We ran r2SCAN-D4//PBE0-D3(BJ) on the gas-phase reaction Ru(tBu-amd)2(CO)2 → Ru(tBu-amd)(CO)2 + tBu-amd (tBu-amd: N,N'-di-tert-butylacetamidinato) (remark: not checked against measurements) and found that its bond dissociation enthalpy at 298 K is 299.4 kJ mol⁻¹.
We ran RPBE ΔSCF on r2SCAN+rVV10 geometries on a C atom (in C14H17Ru; bonded to 3 H and C) of the adsorbed product of the step Ru(EtCp)2 → C14H17Ru* + H* (Ru(EtCp)2 dissociates at a C-H bond of an ethyl's CH3) on bare (0001)-oriented ruthenium surface (areal coverage of 0.99 per square nanometer) (remark: not checked against measurements; the product may have lower forms; the hole is probably overscreened in this small cell; a charge-transfer final state, so the main line may lie higher) and found that its core-level C 1s binding-energy shift (relative to C bonded to 3 H and C in gaseous Ru(EtCp)2, after adding the adsorbate-free surface's work function) is 0.54 eV.
When H_i-C_O in bixbyite indium oxide (charge +1, C1 symmetry, atom: the defect's H, with 1 C and 1 In as neighbours) is calculated with r²SCAN, the highest single-atom vibrational wavenumber with all other atoms frozen is 2753 cm⁻¹, the single-atom vibrational frequency along the axis of intermediate stiffness with all other atoms frozen is 1172 cm⁻¹ and the Einstein wavenumber along the softest principal axis (all other atoms fixed) is 893 cm⁻¹.
We ran r2SCAN+rVV10 on the reaction PH3(g) → PH2* + H* (dissociative adsorption) at the two atoms of one dimer (bare As and bare As) on adsorbate-free c(4×4)β GaAs(001) (dimer at the centre of its block, simulation cell of 1.28 nm²) (remark: not checked against measurements) and found that its energy of adsorption before reaction, with negative values for bound states is -0.27 eV.
We ran PBEsol ΔSCF on HSE06 geometries on a Ge atom (bonded to 1 O at 1.76 Å and 3 Ge at 2.46 to 2.48 Å; 0.6 Å into the Ge from the interface) in a stack of HfO2 layer on the (001) surface of germanium (remark: atoms' shifts narrowly missed their lab check; one small model of the interface) and found that its Ge 2p BE shift (reference: mean Ge⁰ peak position inside the Ge layer) is 0.10 eV, its initial-state Ge 2p core-level shift with respect to the average line position in the Ge interior is -0.14 eV and its screening contribution to the Ge 2p binding energy shift relative to the average in the interior of the Ge layer is 0.24 eV.
We ran rev-vdW-DF2 on a single Hf-for-Si substitution 4.4 Å under the mixed Co–Si termination of CoSi(100) (remark: this method missed its lab check on pure metals; the clean slab may be magnetic) and found that its substitutional formation energy E_form (Hf supplied by solid hafnium, Si removed to solid silicon) is 1.00 eV.
When an ordered alloy with Sc on 1 of 6 Ga sites in GaN in P63mc (wurtzite structure, neutral Ga5ScN6 cell of symmetry P31m, in tension along [0001], other stresses relaxed) is calculated with r²SCAN, the transverse strain ε⊥ orthogonal to [2-1-10] and the load under an applied tensile strain of 13.9% is -2.1 %, the transverse strain ε⊥ orthogonal to [2-1-10] and the load under an applied tensile strain of 14.5% is -2.1 %, the transverse strain ε⊥ orthogonal to [2-1-10] and the load under an applied tensile strain of 15% is -2.1 %, the transverse strain ε⊥ orthogonal to [2-1-10] and the load under an applied tensile strain of 15.3% is -2.1 %, the transverse strain ε⊥ orthogonal to [2-1-10] and the load under an applied tensile strain of 15.6% is -2.1 % and the transverse strain ε⊥ orthogonal to [2-1-10] and the load under an applied tensile strain of 16.2% is -1.9 %.
When the sodium–cadmium neutral-atom pair in isolation (lowest state found, referenced to the free atoms) is calculated with scalar-relativistic MP2 (remark: not checked against measurements), the interaction energy ΔE_int at 1.8 Å is 4.604 eV, the interaction energy ΔE_int at 2 Å is 2.474 eV, the interaction energy ΔE_int at 2.2 Å is 1.325 eV, the interaction energy ΔE_int at 2.4 Å is 0.693 eV, the interaction energy ΔE_int at 2.6 Å is 0.349 eV and the interaction energy ΔE_int at 2.8 Å is 0.167 eV.
When the aqueous conversion of [TiO(H3SiO4)(OH)2]⁻ (tetrahedral, singlet, ligand bound by 1 O, protonated at O ×3) to [Ti(H3SiO4)(OH)4(H2O)]⁻ (octahedral, singlet, ligand bound by 1 O, protonated at O ×3) (balanced by liquid water; ligand, in any protonation state: silicate) is calculated with LC-ωPBE-D3(BJ)/SMD//B3LYP-D4 with no outer waters (remark: not checked against measurements), the standard-state Gibbs free energy change (25 °C) is 39.1 kJ mol⁻¹.
When gaseous SiF2ClI (name: chlorodifluoroiodosilane) is calculated with ωB97X-D3(BJ), the F–Si–I angle is 110 degrees.
We ran r2SCAN on r2SCAN+rVV10 geometries on a freestanding anatase (I41/amd) TiO2 (110) slab with 12 cation layers (uncovered surfaces) (remark: not checked against measurements) and found that its E_surf (mean of both faces) is 1.3 J m-2 and its absolute vacuum-level difference between the two surfaces is 0.01 eV.
When a substrate-free HfO2 film with a thickness of 8 cation layers, cut parallel to the (011) plane of the polar Pca21 crystal (polar c axis, OH⁻ groups added to the positive face and H⁺ ions to the negative face, 2 of each per 37 Å² surface cell) is calculated with r2SCAN+rVV10 (remark: not checked against measurements; it may have no barrier to the lower form; only metastable), the cation interlayer relaxation Δd_1,2 vs. bulk (counted from the P+ surface) is -15.4 %, the cation interlayer relaxation Δd_2,3 vs. bulk (counted from the P+ surface) is 3.6 %, the cation interlayer relaxation Δd_3,4 vs. bulk (counted from the P+ surface) is -4.7 %, the cation interlayer relaxation Δd_4,5 vs. bulk (counted from the P+ surface) is -4.3 %, the cation interlayer relaxation Δd_5,6 vs. bulk (counted from the P+ surface) is -3.3 % and the cation interlayer relaxation Δd_6,7 vs. bulk (counted from the P+ surface) is 1.0 %.
We ran DD-PBE0 on HSE06 geometries on interstitial Tc in diamond cubic Si in Fd-3m (charge 0, spin 1/2, about D2d symmetry, nucleus: Si with 4 Si at 2.33 to 2.36 Å, 4.78 Å from the atom with the most spin, mean of 4 alike) (remark: sensitive to the k-mesh; the isotropic part lacks core polarization) and found that its isotropic part of the ²⁹Si hyperfine tensor is 5.34 MHz and its ²⁹Si anisotropic hyperfine parameter b (with A∥ = a + 2b) is 0.17 MHz.
When the gas-phase reaction TaI5 + H2O → TaI4(OH) + HI is calculated with transition-state theory on r2SCAN-D4//PBE0-D3(BJ) (remark: not checked against measurements; the barrier from the reactants' complex may be much higher), the log10 of the pseudo-first-order rate constant in s⁻¹ at 100 Pa of co-reactant and 200 °C is 2.0, the log10 of the pseudo-first-order rate constant in s⁻¹ at 100 Pa of co-reactant and 300 °C is 2.1 and the log10 of the pseudo-first-order rate constant in s⁻¹ at 100 Pa of co-reactant and 400 °C is 2.2.
We ran r²SCAN on the Al adatom on fcc Al(110) (ideal cut) (remark: this method missed its lab check; this ideal face wouldn't be stable in equilibrium) and found that its migration barrier parallel to [-110] is 0.45 eV and its migration energy perpendicular to [-110] is 0.62 eV.
When the third transition state in the aqueous cleavage of the Si-Si bond of Si(SiH3)2(OH)-SiH3 (a cluster model of silicon) by HF (1 further explicit water, etchant at 1 mol/L, associative path; at this point: H transfer) is calculated with ωB97M-V/SMD//B3LYP-D4, the net atomic charge of the silicon centre from intrinsic atomic orbitals is 1.07 e and the leaving Si atom charge (IAO) is 0.04 e.